{"compound": "Zr3TiO8", "space_group": "No. 215", "system": "ε_biax = -1.6% in the (001) plane", "method": "DFT (LDA)", "calculated VBM–CBM gap [eV]": 3.32}
{"compound": "ScInN2", "space_group": "No. 160", "system": "uniaxially strained by +0.75% along [0001]", "method": "GW (G0W0 from HSE06)", "calculated VBM–CBM gap [eV]": 2.37}
{"compound": "Cr4PtGaS8", "space_group": "No. 216", "method": "DFT-PBEsol", "calculated VBM–CBM gap [eV]": 0.00}
{"compound": "K2MgSiTe4", "space_group": "No. 82", "method": "DFT-HSE06", "calculated VBM–CBM gap [eV]": 2.50}